Simulation summary

optB86b-vdW run on Ti7VSi8 in Pmmm, Mn substituting for Ti (site 5 of 5), 1 in 14 finished: density of states within about 0.4 eV of the Fermi level = 0.669 states/eV per atom, spin polarisation near the Fermi level = 0.40 %, net spin moment of the cell = 2.874 μB, largest spin moment on one atom = 2.465 μB
r2SCAN+rVV10 run on SrTa4O11 in P6322, #182, cadmium substituting for tantalum (site 2 of 2), sublattice concentration 1/8 finished: substitution energy = 12.02 eV
WC run on MgHg3SeTe3 (11-20) surface in R3m, #160, film thickness 9.1 Å (remark: doubtful: it includes the strain energy of another functional's geometry) finished: surface energy = 0.25 J/m²
PBEsol run on ZnTa2N4 in I41/amd, Li substituting for Zn, 1 in 4 (remark: doubtful) finished: net spin moment of the cell = 0.000 μB, largest spin moment on one atom = 0.000 μB
HSE06 run on BaSb2B2O7 in R32 finished: hole mass (harmonic mean over directions) = 1.111 m_e
HSE06 run on CaAgZn4 in F-43m, #216, neutral missing zinc atom, 24-atom supercell, referenced to the pure elements (remark: doubtful: it includes the strain energy of another functional's geometry) finished: formation energy = 0.11 eV
HSE06+D3(BJ) run on titanium trisulfide in P21/m, #11, tellurium substituting for sulfur (site 2 of 3), sublattice concentration 1/24 (remark: doubtful: it includes the strain energy of another functional's geometry) finished: substitution energy = 0.99 eV
r2SCAN+SOC run on Pt8Ge (100) surface in I4/mmm, #139, film thickness 8.3 Å finished: work function = 5.12 eV
PBEsol run on Ga7AsSb6 in Imm2, #44, neutral arsenic-on-antimony antisite defect (site 2 of 3), 28-atom supercell, referenced to the pure elements finished: formation energy = -0.24 eV
HSE06 run on CsO3Br in R3m, Cl substituting for Br, 1 in 9 finished: calculated widest gap near the Fermi level = 5.984 eV, calculated gap between filled and empty levels = 5.984 eV
PBEsol run on CZTS in Pmn21, #31, chlorine substituting for sulfur (site 3 of 3), sublattice concentration 1/16 finished: net spin moment of the cell = 0.980 μB, largest spin moment on one atom = 0.138 μB
vdW-DF-C09 run on ZrNiSi (001) surface in I4/mmm, #139, film thickness 6.5 Å (remark: doubtful: it includes the strain energy of another functional's geometry) finished: surface energy = 2.45 J/m²
HSE06 run on Ta3TiC3Si in Cm, #8, neutral titanium-on-tantalum antisite defect (site 3 of 3), 24-atom supercell, referenced to the pure elements (remark: doubtful: it includes the strain energy of another functional's geometry) finished: formation energy = -0.48 eV
r2SCAN run on K2NaNbSe4 (100) surface in I-42m, #121, film thickness 8.0 Å (remark: doubtful: the cells may differ in a second way, such as a distortion that only some of them made, so their differences needn't come from the stated change) finished: calculated band gap = 2.09 eV
HSE06 run on La2Pd3RuGe4 in P-4m2, neutral Ru-on-Pd antisite (5-fold site), 30-atom cell, from the pure elements (remark: doubtful: it includes the strain energy of another functional's geometry) finished: formation energy = 0.90 eV
LDA run on MnPd4Cu4 (110) surface in I4/mmm, #139, film thickness 11.1 Å finished: work function = 5.24 eV
PET-OMAD-S (machine-learned potential) run on Ag12AlSn3 in P4/mmm finished: elastic constant C44 = 31.65 GPa, Poisson's ratio (Hill average) = 0.396
LAK run on LaSc2NO2 in P-3m1, #164, neutral missing scandium atom, 24-atom simulation cell finished: density of states within about 0.4 eV of the Fermi level = 0.189 states/eV per atom
MACE-MPA-0 (machine-learned potential) run on MoRhPt in I4mm finished: volume = 15.2 Å³ per atom
r2SCAN run on pyrite-type CdSe2 in Pa-3, #205, neutral missing cadmium atom, Se-rich environment, 24 atoms per supercell finished: formation energy = 1.12 eV
r2SCAN run on Ba2IrNiZn6 in R-3m, (11-20) surface, 13.2 Å film finished: surface energy = 0.97 J/m²
PBEsol run on Y2Pt3Cu in P63/mmc finished: formation energy = -0.98 eV per atom
PBEsol run on MgAu3Cu in C2/c, #15, lithium substituting for magnesium, sublattice concentration 1/6 finished: density of states within about 0.4 eV of the Fermi level = 0.295 states/eV per atom
LDA run on IrPt2, thin (10-10)-oriented layer, ~12 Å slab cut parallel to the {211} planes of the cubic parent structure finished: work function = 5.61 eV
r2SCAN+D3(BJ) run on CaSi2O5 in P-1, #2, antimony substituting for silicon (site 5 of 5), sublattice concentration 1/8 finished: substitution energy = 7.35 eV
PBEsol run on Ba2Zn (101) surface in I4/mcm, #140, film thickness 11.0 Å finished: density of states within about 0.2 eV of the Fermi level = 1.415 states/eV per atom
LDA run on CsCuZnSe2 in Cmme, #67, neutral selenium-on-copper antisite defect, 30-atom simulation cell (remark: doubtful) finished: net spin moment of the cell = 0.336 μB, largest spin moment on one atom = 0.097 μB
PBEsol run on Ba2Zn2Al in C2/m, #12 finished: elastic Debye temperature = 172.3 K
r2SCAN run on ScZrTiNbC4 in Imma, #74 finished: formation energy = -0.86 eV per atom
GW (G0W0 from r2SCAN) run on yttrium oxyorthogermanate in C2/c, #15, copper substituting for germanium, sublattice concentration 1/4 finished: calculated widest gap near the Fermi level = 2.791 eV, calculated gap between filled and empty levels = 2.260 eV
PET-OMat-S (machine-learned potential) run on Cs3Ag3P2 in R-3m, #166, magnesium substituting for silver, sublattice concentration 1/12 finished: substitution energy = 0.14 eV
PBEsol run on Pb3Sn2S5 in C2/m, #12 finished: calculated gap between filled and empty levels = 0.017 eV